Calculated properties

Interstitial arsenic (As(i)) in wurtzite aluminium nitride (electrically neutral, paramagnetic with 1 unpaired e⁻) was studied in HSE06 (partly with r2SCAN force constants) + T-matrix (remark: not checked against measurements; leaves out scattering by the defect's spin or reorientation), where its lowest resonant phonon-scattering frequency (sharp or broad, from the scattering phase shifts) equals 3.4 THz.